r2SCAN meta-GGA gives an O atom (bonded to 3 In; 3.24 Å from the defect) at interstitial H (charge +1; as a hydroxyl; nearest metals In at 2.4 Å, In at 2.6 Å, In at 2.8 Å, In at 2.9 Å and In at 3.4 Å) in amorphous indium gallium zinc oxide with an atomic ratio of In:Ga:Zn = 3:1:2 (remark: not checked against measurements; a learned potential made the glass; without the cell's charged background, about 0.2 eV higher per unit of positive charge; with the core hole its sign may differ) an O 1s binding energy shift without final-state effects, relative to the O average in the defect-free film of -0.22 eV and an initial-state ΔBE(O 1s) vs. the same atom without the defect of 0.02 eV.